DFT results

According to optB88-vdW//rev-vdW-DF2, SiHOCH(CH2N(CH3)2)(CH3) adsorbed on Ni-terminated δ-Ni2Si(100) (axes b < a < c) (remark: the same calculation in rev-vdW-DF2 missed its lab check) has an E_f vs. CH4(g), NH3(g), H2O(g), SiH4(g) and H2(g) of 1.44 eV. At the r²SCAN+rVV10 level, polar orthorhombic (Pca21) ZrO2 with La on 12.5% of the cation sites and compensating vacancies on 3.12% of the O sites, with the dopants filling adjacent cation planes in turn, normal to the polar phase's b axis (stress-free, Zr28La4O62 cell, single domain, axis 1 the long one and 3 along the polarization as counted from fluorite) (remark: not checked against measurements; linear only in small strains; functionals disagree widely) shows a d33 piezoelectric coefficient of -3.3 pm/V and a piezoelectric strain coefficient d33,f of a laterally clamped film, along c of -4.02 pm/V. According to ωB97X-D3(BJ), gaseous GaCl2I⁺ (doublet, cation of: dichloroiodogallium) has a distance from central Ga to ligand Cl of 2.063 Å, a Ga–I distance of 2.619 Å, a Cl–Ga–Cl angle of 144 ° and an angle subtended at Ga by Cl and I of 108 °. According to PBEsol on HSE06 geometries, a missing C atom in 4H-SiC (P63mc) (4H polytype, charge -1, spin 1/2, on the quasi-cubic site of C, about Cs symmetry, nucleus: Si with 4 C at 1.88 to 1.90 Å, 3.11 Å from the atom with the most spin, mean of 2 alike) has a spin density integrated over the atom's Voronoi cell of 0.020 electrons. According to harmonic transition-state theory on r²SCAN+rVV10//rev-vdW-DF2, the surface reaction cyclo[C(CHCH2)CHCH(O)CHCHCH](ads) → cyclo[C(CCH2)CHCH(O)CHCHCH](ads) + H(ads) on Mo(111) (remark: the same calculation in rev-vdW-DF2 missed its lab check on barriers) has a 200 °C forward rate constant, log10(k/s⁻¹) of 5.7, a 300 °C forward rate constant, log10(k/s⁻¹) of 7.0, a 400 °C forward rate constant, log10(k/s⁻¹) of 7.9 and a log10 of the backward rate constant in site⁻¹ s⁻¹ at 300 °C and unit coverages of 7.2. According to HSE06 on r²SCAN+rVV10 geometries, erbium-doped ZrO2 in the polar Pca2_1 phase, Er on 6.25% of cation sites with compensating V_O on 1.56% of O sites ((001) film, ε_xx = ε_yy = 0%, single SQS cell (Zr30Er2O63)) (remark: not checked against measurements; 4f levels left out) has a calculated bandgap (counting any defect levels) of 4.83 eV. According to PBEsol, tetragonal (P42/nmc) ZrO2 with La on 12.5% of the cation sites, Si on 6.25% of the cation sites and compensating vacancies on 3.12% of the O sites (stress-free, one quasi-random Zr26La4Si2O62 cell) (remark: not checked against measurements; the tetragonal cell is distorted, and is tetragonal only on average) has a mean optical dielectric constant of 5.24. According to r²SCAN, the fcc Rh(111) / 4 atomic planes of W2N (fcc metal with ordered N in half of its octahedral holes)(001) / fcc Rh(111) junction (listed from the bottom up, matched at 15:5:15 surface cells, strained by up to 2%, each crystal's close-packed rows turned from the last one's by 4° then 4°, the two leads aligned) (remark: an idealized interface; a layer is distorted or partly rebuilt; a lower structure may exist) has an interlayer distance from the W2N to the overlying Rh of 2.33 Å, a minimum N-Rh distance at the interface between the W2N and the upper Rh of 2.52 Å and a minimum W-Rh distance at the interface between the W2N and the upper Rh of 2.36 Å. According to r²SCAN, the N-O pair (interstitial N and O off-centre on a vacant Ir site) in Ir (Fm-3m) (108-site supercell, 2.36 Å apart, sharing no host neighbours, N beside 3 Ir, O beside 3 Ir) has a relaxation volume difference ΔΩ_rel (pair minus sum of isolated defects) of -4.3 Å³, a maximum displacement d_max of the host atoms of 0.15 Å, a QTAIM atomic charge q(N) of -0.69 e, a minimum N-Ir distance of 1.96 Å, a QTAIM atomic charge q(O) of -0.78 e and a minimum O-Ir distance of 1.98 Å. According to r²SCAN+rVV10, the reaction O-H* + Ru(acac)2(CO)2 → O-Ru(acac)(CO)2* + Hacac (Ru(acac)2(CO)2 = bis(acetylacetonato)dicarbonylruthenium) at a full inhibitor layer of bis(dimethylamino)dimethylsilane (bound by SiMe2(NMe2)2 + H* → SiC4H12N* + C2H7N; 2.1 per nm²) on amorphous SiO2 film surface with an areal OH density of 4.1/nm² (A = 1.45 nm² per cell) (remark: not checked against measurements; a structure isn't fully relaxed; one patch of a glass that a learned potential made; the slab has a lower form; the top may be a constrained point on the way into the layer) has a transition-state energy referenced to the reactants at infinite separation of 1.62 eV and a ΔE_TS = E_TS(with inhibitor) − E_TS(without inhibitor), best site on each surface of 1.83 eV. At the r²SCAN+rVV10 level, an inhibitor layer of butanal (bound by butanal → C4H7O* + ½ H2) on bare Co(0001) (1.47 nm² cell) (remark: this method missed its lab check on layers' densities and losses) shows a reaction energy per added molecule from 0 to 0.7 per nm² of -1.00 eV, a reaction energy per added molecule from 0.7 to 1.4 per nm² of -1.10 eV, a reaction energy per added molecule from 1.4 to 2 per nm² of -0.99 eV, a reaction energy per added molecule from 2 to 2.7 per nm² of -0.91 eV, a reaction energy per added molecule from 2.7 to 3.4 per nm² of -0.90 eV and a reaction energy per added molecule from 3.4 to 4.1 per nm² of -0.93 eV. At the ωB97M-V/SMD//B3LYP-D4 level, the aqueous cleavage of the Si-N bond of Si(OH)2F-NHSiH3 (a cluster model of silicon nitride) by H3PO4 (3 further explicit waters, etchant at 1 mol/L, associative path) (remark: this method missed its lab check; the change with temperature is unreliable; ωB97M-V's Si-N barriers are far below those from measured etch rates) shows a Gibbs energy of activation at 80 °C taken as the largest increase from the reactants or any preceding minimum of 49.2 kJ mol⁻¹, a log10 of the Eyring rate constant per bond (s⁻¹) at 80 °C and 1 M etchant of 5.6, a Gibbs energy of activation at 160 °C taken as the largest increase from the reactants or any preceding minimum of 68.1 kJ mol⁻¹ and a log10 of the Eyring rate constant per bond (s⁻¹) at 160 °C and 1 M etchant of 4.7. At the HSE06+rVV10 on r²SCAN+rVV10 geometries level, one Ag atom on free-standing monolayer 1H-MoS2 with two neighbouring S vacancies in the upper face (remark: the same calculation in r2SCAN+rVV10 missed its lab check) shows a −ΔE_ads at the most stable site, relative to the free atom of 2.70 eV, an energy at the penetration transition state, referenced to the free atom of 2.74 eV, a relative energy of the deepest site (zero: adatom on pristine sheet) of -1.98 eV and an energy at the top of the pass-through path measured from the adatom state on the pristine monolayer of 3.46 eV. At the r²SCAN+rVV10 with HSE06 band edges level, Y on Ge's site in cristobalite-like GeSe2 (I-42d) (in the growth that favours it most, with chemical potentials relative to the elements of -5.57 eV for Y and -0.9 eV for Ge) (remark: not converged with the cell's size; not checked against measurements) shows a ΔE_f(q = +1) with the Fermi energy at the VBM of 1.83 eV, a ΔE_f(q = -1) with the Fermi energy at the VBM of 2.99 eV and a formation energy (E_F = E_g/2) of 1.80 eV. At the HISS level, H_i defect in amorphous Ga-Zn oxide, cation ratio Ga:Zn = 2:1 (mean of the values at the individual sites) (remark: a learned potential made the glass; not checked against measurements; in r2SCAN it would probably ionise first at some sites) shows a lowest elementary-step migration energy of metal-bound H to another metal, charge -1 of 0.89 eV. At the r²SCAN + harmonic transition-state theory level, an O vacancy near the interface of amorphous Al2O3 on bixbyite In2O3(001) (7.2 Å into the bixbyite In2O3 from interface 2, total charge 0, reaction: the O vacancy + H2 → 2 H on its cations) (remark: one path at one site in one model; an end point may not be fully relaxed; only H's modes are counted; no tunnelling; not checked against measurements) shows a factor by which the reverse reaction is faster with hydrogen than with deuterium at 125 °C of 2.3 and a factor by which the reverse reaction is faster with hydrogen than with deuterium at 400 °C of 1.7. According to r²SCAN-D4//ωB97X-D3(BJ), the gas-phase dissociative ionization e⁻ + ZnEtF → ZnF⁺ + C2H5 + 2 e⁻ (remark: not checked against measurements) has a thermochemical reaction threshold ΔE(0 K) of 12.45 eV. According to r²SCAN, interstitial H near the interface of SiO2 on Si(001) under 1.5% biaxial tension (8.2 Å into the Si from interface 1, bonded to 2 Si at charge +1, bonded to 1 Si at charge -1) (remark: one site in one model; shallow levels aren't counted) has a q(E_F = E_VBM), Si of 1 e and a most stable charge state for a Fermi level at the Si conduction-band edge of 0.00 e. At the ωB97M-V//PBE0-D3(BJ) level, the gas-phase reaction Ta(NEt2)5 → Ta(NHEt)(NEt2)4 + C2H4 (remark: not checked against measurements) shows a H_TS − H_reactants at 298 K, single step of 288.3 kJ mol⁻¹, a one-step free-energy barrier, ΔG‡, at T = 298 K and p = 1 bar of 290 kJ mol⁻¹, a one-step free-energy barrier, ΔG‡, at T = 500 K and p = 1 bar of 291 kJ mol⁻¹ and a one-step free-energy barrier, ΔG‡, at T = 700 K and p = 1 bar of 291 kJ mol⁻¹. At the LC-ωPBE-D3(BJ)/SMD//B3LYP-D4 level, the aqueous cleavage of the Si-O bond of SiF3-OSiH3 (a cluster model of SiO2) by water (helped by NH4⁺) (3 further explicit waters, etchant at 1 mol/L, associative path) (remark: this method missed its lab check) shows a Gibbs free energy of the reactant complex relative to the separated reactants at 25 °C of 31.4 kJ mol⁻¹, a relative Gibbs energy of TS1 (Si-O formation, 25 °C, separated reactants taken as zero) of 39.6 kJ mol⁻¹, a G(first intermediate, adduct) − G(separated reactants) at 25 °C of 12.3 kJ mol⁻¹, a G(TS2) − G(separated reactants) for H transfer at 25 °C of 16.9 kJ mol⁻¹, a ΔG(IM2) relative to isolated reactants (adduct, T = 25 °C) of 15.9 kJ mol⁻¹ and a G_rel of the 3rd TS (H transfer, T = 25 °C, zero at separated reactants) of 39.2 kJ mol⁻¹. At the ωB97M-V/SMD//B3LYP-D4 level, transition state 2 of the aqueous-phase GeF3-OGe(OH)3 + HCl reaction (Ge–O scission, cluster model of GeO2) (3 further explicit waters, etchant at 1 mol/L, its parts already together, associative path; at this point: Ge-Cl forms) shows a Wiberg index of the scissile Ge–O bond to the leaving group of 0.74, an IAO charge on the central Ge atom of 1.87 e, an IAO charge on the leaving O of -0.93 e and a Wiberg bond order (WBO) of the forming germanium–chlorine bond of 0.07. According to PBEsol on rescaled r²SCAN geometries, one oxygen atom introduced into the amorphous TiSi structure (mean of the supercells, without zero-point correction) (remark: not checked against measurements; for H in metallic glasses such barriers are mostly above the measured ones; a learned potential made the glass) has a permeation activation energy (per atom, referenced to gas-phase triplet O2) of -1.97 eV. According to PBEsol ΔSCF on r²SCAN+rVV10 geometries, an Al atom (bonded to 2 C and Cl, and to O of the surface) of intact adsorbed AlMe2Cl on bare monoclinic HfO2(-111) (coverage 0.76 per nm²) (remark: its lab check passed, but had no case like this; its calibration, in a metal, may not carry over) has a BE(Al 2p3/2) relative to E_vac of the surface prior to adsorption (single-line experimental calibration) of 78.33 eV. At the r²SCAN+rVV10//rev-vdW-DF2 level, the dissociation of adsorbed CH3C(CH2)O into adsorbed CH3C(CH)O and H on Cu(111) (remark: the same calculation in rev-vdW-DF2 missed its lab check) shows a reaction barrier measured from the adsorbed reactant of 1.07 eV.